compound	case	functional	remark	result
monoclinic HfO2	complex of a La dopant on a Hf site and a W dopant on a Hf site, charge -1, spin 1, about C1 symmetry, nucleus: W with 7 O at 1.97 to 2.21 Å, part of the defect and with the most spin	DD-PBE0 on HSE06 geometries	transition-metal guests' couplings missed their lab check; much of the isotropic part may be the PAW potential's error; the PAW potential made test molecules' isotropic parts too large; the orbital term is left out, and may be large; the isotropic part lacks core polarization	isotropic component of the ¹⁸³W hyperfine interaction -196 MHz
α-cristobalite SiO2 (101) with silanol number αOH = 4.9 nm⁻² (single silanols)	O atom (in C3H9O2Si; bonded to C and Si; accepting an H bond from O; one of 2 alike) of the adsorbed product of the step O-H* + SiMe(OMe)3 → O-SiMe(OMe)2* + MeOH, 0.61 nm⁻² coverage	r2SCAN+rVV10	the product may have lower forms	length of the O–C bond 1.43 Å; length of the O–Si bond 1.64 Å; H···acceptor distance of the hydrogen bond accepted from O 1.85 Å; height relative to the topmost heavy atom of the surface before adsorption 1.4 Å